{"formula": "monoclinic HfO2", "sg": "P21/c", "case": "Se on O's site, on the O site with 3 Hf neighbours at a mean 2.08 Å, net spin 0 μB at charge +2 and 1 μB at charge +1", "xc": "DD-r2SCAN", "remark": "it has rearranged away from the named sites; a lower electronic state was found; one charge is never the lowest (negative U); the host also self-traps holes; such values missed their lab check", "vertical emission energy for recombination of a valence band hole with the defect in charge state +1 [eV]": 0.86, "vertical optical ionization energy, hole to the valence band, initial charge state +2 [eV]": 5.07}
{"formula": "the gas-phase dissociative ionization e⁻ + SeOF → SeF + O⁺ + 2 e⁻", "xc": "B2GP-PLYP-D3(BJ)//ωB97X-D3(BJ)", "remark": "not checked against measurements", "thermodynamic threshold (T = 0 K) [eV]": 17.94}
{"formula": "α-cristobalite SiO2(101) with 4.9 single silanols per nm²", "case": "band of the O-H stretch of hydrogen-bonded OH bonded to Si (one mode per cell) at the reacting site after the step O-H* + InMe3 → O-InMe2* + CH4, 1.6 nm² cell", "xc": "rev-vdW-DF2", "remark": "not checked against measurements; the product may have lower forms", "IR intensity per cell with the field normal to the surface [km/mol]": 6.6}
{"formula": "P–Ru pair (neutral atoms, isolated)", "case": "lowest-lying state found, measured from the free-atom dissociation limit", "xc": "scalar-relativistic CCSD(T)", "remark": "not checked against measurements", "energy relative to the separated atoms at R = 1.1 Å [eV]": 60.92, "energy relative to the separated atoms at R = 1.2 Å [eV]": 36.43, "energy relative to the separated atoms at R = 1.3 Å [eV]": 21.10, "energy relative to the separated atoms at R = 1.4 Å [eV]": 11.41, "energy relative to the separated atoms at R = 1.5 Å [eV]": 5.251, "energy relative to the separated atoms at R = 1.6 Å [eV]": 1.420}